formula; symmetry; system; theory; remark; energy of the highest transition state relative to the substitutional impurity [eV]
Ta; P42/mnm; Zn migration by the interstitial mechanism; r²SCAN; this method missed its lab check; 3.70
hexagonal hafnium (Hf); P6₃/mmc; Ag hopping between interstitial positions; r²SCAN; this method missed its lab check; 3.26